DFT results

1. Cs2Cd2Br5Cl (I4/mmm): DFT (LDA) (remark: doubtful: it includes the strain energy of another functional's geometry) formation enthalpy -1.51 eV per atom